Computed values

Within DFT (PBEsol), Nb2TaN3 [R32] (-1% biaxial strain in the (0001) plane) is found to have an out-of-plane strain normal to (0001) of 0.378 %.
Within PBE+D3(BJ), WVSSe3 [P3m1] (+3% biaxial strain in the (0001) plane) is found to have an out-of-plane strain normal to (0001) of -1.067 %.
Within DFT (PBEsol), TiCdN2 [R-3m] (-0.8% biaxial strain in the (0001) plane) is found to have an out-of-plane strain normal to (0001) of 0.590 %.
ScGe2GaTe5 [P3m1] (+2% biaxial strain in the (0001) plane) was studied in rVV10, where its out-of-plane strain normal to (0001) equals -2.566 %.
Mo4SSe7 [P3m1] (-0.5% biaxial strain in the (0001) plane) was studied in PBE+D3(BJ), where its out-of-plane strain normal to (0001) equals 0.207 %.
Within PBE+D3(BJ), In3GaSe4 [P3m1] (+1% biaxial strain in the (0001) plane) is found to have an out-of-plane strain normal to (0001) of -0.618 %.
CoRu5 [P-3m1] (-3% biaxial strain in the (0001) plane) was studied in DFT (PBE), where its out-of-plane strain normal to (0001) equals 1.688 %.
Within DFT (PBE), SnZn2GeO6 [R3] (+3% biaxial strain in the (0001) plane) is found to have an out-of-plane strain normal to (0001) of -2.372 %.
carbon (C) [R-3m] (-2% biaxial strain in the (0001) plane) was studied in rev-vdW-DF2, where its out-of-plane strain normal to (0001) equals -0.540 %.
CoPd [P-3m1] (-1% biaxial strain in the (0001) plane) was studied in DFT (PBE) (remark: not the ground state), where its out-of-plane strain normal to (0001) equals 0.798 %.
CaSr2O3 [P-3m1] (+2.4% biaxial strain in the (0001) plane) was studied in DFT (PBE), where its out-of-plane strain normal to (0001) equals -1.422 %.
2H-tungsten diselenide (-1% biaxial strain in the (0001) plane) was studied in PBE+D3(BJ), where its out-of-plane strain normal to (0001) equals 0.402 %.
ordered Ta0.5Nb0.5Co2 [P-6m2] (+0.8% biaxial strain in the (0001) plane) was studied in DFT (PBE), where its out-of-plane strain normal to (0001) equals -0.595 %.
Within DFT (PBEsol), Pb3S2Se [P-3m1] (-1% biaxial strain in the (0001) plane) is found to have an out-of-plane strain normal to (0001) of 1.108 %.
Within DFT (PBEsol), ordered AlP0.6As0.4 [R3m] (+4.5% biaxial strain in the (0001) plane) is found to have an out-of-plane strain normal to (0001) of -2.282 %.
Within PBE+D3(BJ), GaInSeTe [P-6m2] (-0.5% biaxial strain in the (0001) plane) is found to have an out-of-plane strain normal to (0001) of 0.397 %.
manganese bismuth (MnBi) [P63/mmc] (+1.2% biaxial strain in the (0001) plane) was studied in DFT (PBEsol), where its out-of-plane strain normal to (0001) equals -0.987 %.
Within DFT (PBEsol), TiMoN2 [P-6] (+3% biaxial strain in the (0001) plane) is found to have an out-of-plane strain normal to (0001) of -1.105 %.
Within DFT (PBE), In2S3 [R-3c] (+1.6% biaxial strain in the (0001) plane) is found to have an out-of-plane strain normal to (0001) of -1.390 %.
Within DFT (PBE), Al3Co4Si [R3] (+0.8% biaxial strain in the (0001) plane) is found to have an out-of-plane strain normal to (0001) of -0.514 %.
Ga3In9Se6TeS5 [P31m] (-2% biaxial strain in the (0001) plane) was studied in PBE+D3(BJ), where its out-of-plane strain normal to (0001) equals 1.151 %.
lanthanum lutetium oxide (LaLuO3) [P3m1] (-0.75% biaxial strain in the (0001) plane) was studied in DFT (PBEsol), where its out-of-plane strain normal to (0001) equals 0.861 %.
ordered Sn0.25Si0.25Ge0.5 [P3m1] (-0.75% biaxial strain in the (0001) plane) was studied in DFT (PBEsol), where its out-of-plane strain normal to (0001) equals 0.284 %.
IGZO (InGaZnO4) [R3m] (+2.4% biaxial strain in the (0001) plane) was studied in DFT (PBEsol), where its out-of-plane strain normal to (0001) equals -2.345 %.